Calculated properties

Compound; Space group; Theory; Result; expt.
UP₂O₇; P1; r²SCAN+U; E_f -2.88 eV atom⁻¹; UP2O7 (Pa-3): formation enthalpy -2852 kJ/mol (powder, 298.15 K, solution calorimetry)
Np₄Sc₄O₁₁; Pm; r²SCAN+U; "nearest-neighbour Sc–O distance 2.08 Å; nearest-neighbour Np–O distance 2.32 Å"; -
BaNiSe₂O₆; C2/c; r²SCAN+U; "band-gap shift per unit pressure 54.0 meV/GPa; calculated dE_g/d ln V -2.18 eV; calculated volume deformation potential of the minimum direct band gap -2.72 eV; slope of ln(magnetic moment) vs. ln(volume) -0.09; hydrostatic bulk modulus 40.4 GPa"; -
KZnPuSe3; Cmcm; r²SCAN+rVV10; "Zn NQCC (absolute value) 11.7 MHz; highest nuclear quadrupole resonance frequency of zinc 3.46 MHz"; -
NdPd2Si2; I4/mmm; DFT-r2SCAN; "reflectivity at 450 nm 35 %; reflectivity at 550 nm 49 %; reflectivity at 633 nm 55 %; reflectivity at 650 nm 57 %"; -
Ti₄Gd₂O₁₁; C2/c; r²SCAN shifted to the HSE06 gap; "photon energy at which the direct absorption coefficient reaches 1 μm⁻¹ 4.89 eV; calculated absorption threshold measured from the band-gap energy 0.01 eV; photon energy at which the direct absorption coefficient reaches 10 μm⁻¹ 5.00 eV; coefficient of direct absorption for 589 nm light 0.00 per μm; maximum theoretical PV efficiency for a 0.5-micrometer-thick absorber (direct absorption only) 0.0 %"; -
C4H3CuI2N2; P212121; r²SCAN+rVV10; "mean atoms-in-molecules (AIM) basin volume for Cu 14.4 Å3; mean atoms-in-molecules (AIM) basin volume for C 10.2 Å3; mean atoms-in-molecules (AIM) basin volume for N 15.2 Å3; mean atoms-in-molecules (AIM) basin volume for H 6.2 Å3; mean atoms-in-molecules (AIM) basin volume for I 42.9 Å3"; -
HfEuSb₂; R3̄m; r²SCAN+rVV10; density of states at the Fermi level with spin-orbit coupling 0.57 per eV per atom; -